1. film of I4/mmm PbF$_4$ (001) on P3$_1$21 BaZnO$_2$ (01$\bar{1}$2): r2SCAN+rVV10 work of separation per unit area 1.74 J/m^2, smallest cross-interface atomic separation 2.01 Å, interface dipole potential 3.31 eV
2. Nb2Se3 on GaN(10-10): r2SCAN with HSE06 band edges (remark: this method failed its lab check) n-type Schottky barrier height 1.11 eV, p-type Schottky barrier height 2.04 eV
3. interfacial Fe occupying Al or Ga lattice sites in the Al$_{0.25}$Ga$_{0.75}$N/GaN(0001) heterostructure, areal density 2.85 × 10¹⁴ cm⁻²: HSE06 hybrid DFT bulk-to-interface segregation energy ΔE$_{seg}$ (GaN bulk reference) -0.02 eV, bulk-to-interface segregation energy ΔE$_{seg}$ (Al$_{0.25}$Ga$_{0.75}$N bulk reference) 0.00 eV, impurity energy difference (Al$_{0.25}$Ga$_{0.75}$N bulk minus GaN bulk) -0.02 eV, change in the band offsets of Al$_{0.25}$Ga$_{0.75}$N relative to GaN 0.00 eV
4. film of Pm$\bar{3}$m TbMg (100) on P2$_1$/c La$_2$Si$_2$O$_7$ (011): r2SCAN+rVV10 (remark: this method failed a lab check: work of separation) work of separation per unit area 1.18 J/m^2